## a-GaZnO (Ga:Zn = 1:2), O atom (bonded to 4 Zn; 3.88 Å from the defect) at interstitial H (charge +1; as a hydroxyl; nearest metals Zn at 2.3 Å, Zn at 2.4 Å, Ga at 2.6 Å, Zn at 2.7 Å and Zn at 3.1 Å)
HSE06 on r2SCAN geometries results
remark: such values missed their lab check; a learned potential made the glass; includes a lasting rearrangement of the glass
¹⁷O quadrupolar coupling constant C_Q: -2.75 MHz